Computed values

regular In–O bond near the interface between amorphous InGaZnO4 and amorphous Al2O3 on top of it, 3.3 Å into the amorphous InGaZnO4 from interface 2, total charge 0, reaction: In-O + HF → In-F + H-O by r²SCAN (remark: one path at one site in one model; the start was held apart, and is no minimum; the start is hardly a minimum; more than one step, with one saddle converged; the path dips below its start; only H's modes are counted; not checked against measurements) => ZPE correction to the forward barrier (H) 0.028 eV, ZPE(TS) − ZPE(initial state), D isotope 0.020 eV, ΔE_ZPE,rev (H) -0.015 eV, change in reverse barrier height due to zero-point energy, D case -0.011 eV, zero-point energy of the products minus that of the reactants, with hydrogen 0.043 eV, difference in zero-point energy between products and reactants, with deuterium 0.031 eV
1st TS of Ga-As scission in GaAs wet etching (etchant HCl, water solvent, cluster model Ga(OH)2(H2O)-AsH2), 3 further explicit waters, etchant at 1 mol/L, its parts already together, direct path with no adduct; at this point: H transfer by ωB97M-V/SMD//B3LYP-D4 => Wiberg bond index (WBI) for the Ga-As bond to the departing group 0.84, q_IAO(central Ga) 1.14 e, leaving As atom charge (IAO) 0.00 e
amorphous Ga-Zn oxide (Ga:Zn = 5:1), O atom (bonded to 3 Ga; 2.66 Å from the defect) at an O vacancy holding two H (charge 0; as two H on metals; the missing O was bonded to 2 Ga and 2 Zn; nearest metals Zn at 1.8 Å, Ga at 2.0 Å, Ga at 2.1 Å, Zn at 2.3 Å and Ga at 3.3 Å) by HSE06 on r2SCAN geometries (remark: such values missed their lab check; a learned potential made the glass) => NQCC C_Q for ¹⁷O 5.62 MHz
α-Al2O3, Ca–H defect pair (Ca(Al)–H(i)), charge +1, C1 symmetry, local vibrational mode: the 3rd highest of 3, a bend or wag of H across its bond to O by PBEsol at r2SCAN's lattice => harmonic frequency ω 1033 cm-1
gas-phase reaction Si(OCH3)3(CH2CH2CH3) + Si(NH2)4 → Si(NH2)3(NHSi(OCH3)2(CH2CH2CH3)) + CH3OH, second reactant: a molecular model of an amino group; surface modeled: silicon nitride by ωB97X-D3(BJ) => entropy change of the reaction at 298 K and 1 bar -11.5 J/(mol K), ΔZPE of reaction -1.1 kJ mol⁻¹
ZnInGaO4 (zinc indium gallium oxide) (R3m), P incorporated on the O sublattice, ordered structure, O site coordinated by 3 Ga and 1 Zn, +1 charge state, P relaxed off-center, electron-phonon scattering neglected, defect concentration 1×10²⁰ cm⁻³ by HSE06 (partly with r2SCAN force constants) + T-matrix and Boltzmann transport (remark: the same calculation in r2SCAN missed its lab check on dopants that give free carriers; the defect's scattering is probably a little low; the real, disordered material conducts heat much less well) => average inverse relaxation time for phonon-defect scattering at 0.5 THz 0.047 ns⁻¹, average inverse relaxation time for phonon-defect scattering at 1 THz 0.98 ns⁻¹, average inverse relaxation time for phonon-defect scattering at 1.5 THz 8.0 ns⁻¹, average inverse relaxation time for phonon-defect scattering at 2 THz 60 ns⁻¹, average inverse relaxation time for phonon-defect scattering at 3 THz 77 ns⁻¹, average inverse relaxation time for phonon-defect scattering at 4 THz 120 ns⁻¹
GaN (P63mc), ordered alloy with In on 1 of 4 Ga sites, wurtzite structure, neutral Ga3InN4 cell of symmetry P3m1, In fills whole (0001) planes, in tension along [0001], other stresses relaxed by PBEsol => true stress σ at a tensile strain of 1% 3.04 GPa, true stress σ at a tensile strain of 2.5% 7.62 GPa, true stress σ at a tensile strain of 5% 15.0 GPa, true stress σ at a tensile strain of 7.5% 21.5 GPa, true stress σ at a tensile strain of 10% 26.9 GPa, true stress σ at a tensile strain of 12.5% 30.4 GPa
C2H6(ads) → 2 CH3(ads) on Ru(0001) by RPBE//rev-vdW-DF2 => transition-state energy relative to the gas-phase reactant 2.72 eV
baddeleyite-type HfO2, La–H defect pair (La(Hf)–H(i)), q = +1, S = 1/2, approximately C1 symmetry by PBEsol on HSE06 geometries => N↑ − N↓ summed over all H atoms 0.00 electrons, N↑ − N↓ summed over all Hf atoms -0.01 electrons, N↑ − N↓ summed over all La atoms 0.03 electrons, N↑ − N↓ summed over all O atoms 0.99 electrons
Ru–Pb pair (neutral atoms, isolated), lowest state found, head-on (180° c.m. scattering), c.m. energies by scalar-relativistic PBE0 (remark: not checked against measurements; lacks spin-orbit coupling, which matters here) => distance of closest approach at 1 eV 2.020 Å, distance of closest approach at 3 eV 1.931 Å, distance of closest approach at 10 eV 1.760 Å, distance of closest approach at 30 eV 1.538 Å, distance of closest approach at 100 eV 1.259 Å
α-cristobalite SiO2(101) with 4.9 single silanols per nm², C atom (in C4H12NOSi; bonded to 3 H and C; one of 2 alike) of the adsorbed product of the step O-SiH2(NEt2)* + N2O → O-SiH(NEt2)(OH)* + N2 (earlier: SiH2(NEt2)2 binds at O-H and loses NEt2 as HNEt2), coverage 0.61 per nm² by r2SCAN on r2SCAN+rVV10 geometries (remark: the product may have lower forms) => ground-state Bader charge of C 0.02 e, atoms-in-molecules (AIM) charge on C with the core vacancy present and its charge counted -1.09 e, gain in QTAIM electron population of the adsorbate due to the core hole (exaggerates the charge transfer) 0.06
perovskite SrTiO3 with 1 Si for Ti in 4 formula units, stress-free, space group P4/m, pseudocubic axes a ≤ b ≤ c by PBEsol (remark: the same calculation in r2SCAN+rVV10 missed its lab check; omits the quantum motion that keeps real SrTiO3 non-polar) => wavenumber of the soft transverse optical phonon polarised along a 99 cm-1, polar soft-mode frequency ωSM along b 99 cm-1, frequency of the c-polarised soft phonon 152 cm-1, soft-mode fraction of the ionic dielectric constant along a 0.47, soft-mode fraction of the ionic dielectric tensor component ε_ion,bb 0.47, fractional soft-mode contribution to ε_ion along c 0.77
tetragonal P42/nmc HfO2 with In substituting 6.25% of the cation sites and charge-compensating vacancies on 1.56% of the O sites, coherent with the (001) plane of the polar phase at 0% biaxial strain, in its own most stable orientation, one SQS supercell (Hf30In2O63) by r2SCAN+rVV10 (remark: the tetragonal cell is distorted, and is tetragonal only on average) => effective coordination number (ECN) of In 6.0, mean bond length around In 2.183 Å, effective coordination number (ECN) of Hf 6.6, mean bond length around Hf 2.132 Å, effective coordination number (ECN) of O 3.4, mean bond length around O 2.135 Å
osbornite (TiN), In incorporated on the Ti sublattice by RPBE (remark: not checked against measurements) => relaxation volume ΔV_rel 7.5 Å³, slope of the defect formation energy versus biaxial strain in the (001) plane (tensile positive) -190 meV/%, strain coefficient of the formation energy for uniaxial stress along [100], tension positive -77 meV/%
a single H adatom on Ni(111) by transition-state theory on r2SCAN+rVV10 with RPBE's prefactor (remark: this method missed its lab check on barriers) => single-path hopping rate in the most favourable direction at 25 °C 4.2e+10 s⁻¹, single-path hopping rate in the most favourable direction at 100 °C 1.4e+11 s⁻¹, single-path hopping rate in the most favourable direction at 250 °C 5.4e+11 s⁻¹
amorphous In-Ga-Zn oxide (In:Ga:Zn = 5:1:3), O atom (neighbours Zn at 2.08 Å (which has 4 O), In at 2.17 Å (4 O), In at 2.22 Å (5 O), In at 2.35 Å (5 O); 2.0 Å from the defect) at an O vacancy (charge +1; the missing O was bonded to 4 In; nearest metals In at 1.9 Å, In at 2.1 Å, In at 2.1 Å, In at 2.5 Å and Zn at 3.2 Å) by r²SCAN (remark: not checked against measurements; a learned potential made the glass; the structure isn't a minimum in HSE06; it may ionize in a larger cell; this form is never the stable one in HSE06) => ¹⁷O isotropic hfcc -75.0 MHz, smallest-magnitude principal value of the ¹⁷O hyperfine tensor -66.0 MHz, ¹⁷O hyperfine tensor eigenvalue of second-largest magnitude -66.0 MHz, oxygen-17 principal hyperfine parameter A of largest magnitude -95.0 MHz
P-O cleavage in PO(OH)2-OSi(OH)3 (cluster model of PSG, etchant: HF, solvent: water), 3 additional explicit water molecules, 1 M etchant, associative mechanism by r2SCAN-D4/SMD//B3LYP-D4 (remark: this method missed its lab check) => Δ‡G at 25 °C (greatest increase from the reactants or any preceding local minimum) 103.8 kJ mol⁻¹, lg(k/s⁻¹) per bond from Eyring theory at 25 °C and c(etchant) = 1 mol/L -5.4
electron-attachment-induced cleavage of vapor-phase CHBrI2 into neutral CHBrI and the atomic iodine anion by r2SCAN-D4//ωB97X-D3(BJ) (remark: not checked against measurements) => thermodynamic threshold energy at 0 K -1.28 eV
Br–In pair (neutral atoms, isolated), lowest electronic state found, classical scattering, repulsive part of the potential, vs. center-of-mass energy by scalar-relativistic CCSD(T) (remark: not checked against measurements) => diffusion cross section at 100 eV 4.84 Å², diffusion cross section at 300 eV 3.08 Å², diffusion cross section at 1000 eV 1.73 Å², diffusion cross section at 3000 eV 0.902 Å²
TiSi2(001) (Strukturbericht C54, clean surface), O atom (bonded to Mo, and to Ti of the surface) of intact adsorbed MoO2Cl2, adsorbed at an areal density of 0.64/nm² by r2SCAN+rVV10 (remark: the thin slab distorts; the surface is metastable, as it has a lower form; partly dissociated, with a bond stretched by over 18%; at best metastable, as a reacted form is lower) => O–Mo bond length 1.86 Å, d(O–Ti_surf) 1.87 Å, Δz above the uppermost heavy atom of the adsorbate-free surface 2.0 Å
gas-phase reaction Al(C2H5)2(acac) → Al(CH3C(O)CHC(CH2)O)(C2H5) + C2H6, acac: acetylacetonate by PBE0-D3(BJ) => magnitude of the imaginary frequency at the transition state 1443 cm-1, C-H separation at the saddle point for the dissociating bond 1.459 Å, Al-C separation at the saddle point for the dissociating bond 2.152 Å, d(C–H) at the transition state for the incipient bond 1.462 Å
gaseous MoCl4(NMe2)⁺, singlet, cation of: tetrachloro(dimethylamido)molybdenum by r2SCAN-D4//ωB97X-D3(BJ) => E(triplet) − E(singlet) 0.50 eV
reaction of adsorbed TiCl4 with adsorbed AlCl3 to give adsorbed AlCl4 and adsorbed TiCl3 on Al-terminated γ-TiAl(110) by optB88-vdW//rev-vdW-DF2 (remark: this method puts whole depositions too far uphill) => ΔE of reaction with adsorbates at infinite separation 0.75 eV
gas-phase reaction As(NMe2)3 + NH3 → As(NH2)(NMe2)2 + HNMe2 by transition-state theory on PBE0-D3(BJ) (remark: not checked against measurements; the barrier from the reactants' complex may be much higher) => log10 of the pseudo-first-order rate constant in s⁻¹ at 100 Pa of co-reactant and 200 °C -11.7, log10 of the pseudo-first-order rate constant in s⁻¹ at 100 Pa of co-reactant and 300 °C -9.3, log10 of the pseudo-first-order rate constant in s⁻¹ at 100 Pa of co-reactant and 400 °C -7.5
bixbyite In2O3, S incorporated on the O sublattice, total spin moment of 0 μB in the +4 charge state and 1 μB in the +3 charge state, with a metastable structure in the +4 charge state by HSE06 (remark: the same atoms are lower as another defect; one charge is never the lowest (negative U); one vibration describes it poorly; from an extrapolated curve; such values missed their lab check) => electron–phonon coupling strength (Huang–Rhys factor) in charge state +4, from the geometry of charge state +3 42, electron–phonon coupling strength (Huang–Rhys factor) in charge state +3, from the geometry of charge state +4 110
gaseous SeMe(SMe), name: (methanethiolato)(methyl)selenium by B2GP-PLYP-D3(BJ)//ωB97X-D3(BJ) (remark: not checked against measurements) => vertical ionization potential 8.59 eV, adiabatic IP 7.80 eV, adiabatic electron affinity Eea 0.37 eV, anion vertical electron detachment energy (VEDE) 1.65 eV
SiH2I2 on (2×1) Si0.5Ge0.5(100) with the dimer dangling bonds saturated by hydrogen, one H per dimer atom, 0.82 intact molecules per nm² by ωB97M-V//r2SCAN+rVV10 (remark: not checked against measurements; one random arrangement of the alloy) => adsorption energy, defined as E(adsorbate/surface) − E(surface) − E(free adsorbate) -0.53 eV
gaseous GeMe2(NH2)2, name: diaminodimethylgermane by ωB97M-V without VV10//ωB97X-D3(BJ) (remark: not checked against measurements) => electronic contribution to the mean static polarizability 11.1 Å³
non-crystalline In–Ga–Zn oxide with [In]:[Ga]:[Zn] = 1:2:1, O atom (bonded to 1 In, 1 Ga and 1 Zn; to 2 In, 1 Ga and 1 Zn without the defect; 3.75 Å from the defect) at an O vacancy (charge 0; the missing O was bonded to 1 In and 2 Ga; nearest metals In at 1.6 Å, Ga at 1.7 Å, Ga at 2.9 Å, In at 3.1 Å and Zn at 3.4 Å) by HSE06 on r2SCAN geometries (remark: such values missed their lab check; a learned potential made the glass; includes a lasting rearrangement of the glass; the sign means little, as η is near 1) => NQCC C_Q for ¹⁷O 2.56 MHz
isolated Rh adatom at an Mn-alloyed A-type step edge on Rh(111) (Mn in alternate edge sites) by RPBE (remark: the same calculation in r2SCAN+rVV10 missed its lab check on barriers; the adatom is metastable, as it's lower once it enters or rearranges the surface; the added element's arrangement is assumed) => Ed on the upper terrace (hop mechanism) 0.157 eV, energy barrier for hops parallel to the step, at its lower edge 0.747 eV
electron-attachment-induced cleavage of vapor-phase InH2(OH) into neutral InH(OH) and the atomic hydrogen anion by B2GP-PLYP-D3(BJ)//ωB97X-D3(BJ) (remark: not checked against measurements) => thermodynamic threshold energy at 0 K 2.33 eV
the gas-phase reaction NbBr → Nb + Br by PBE0-D3(BJ) (remark: not checked against measurements; spin-orbit coupling is treated only roughly) => DH_298 (bond dissociation enthalpy) 368.5 kJ mol⁻¹, entropy change of the reaction at 298 K and 1 bar 91 J/(mol K)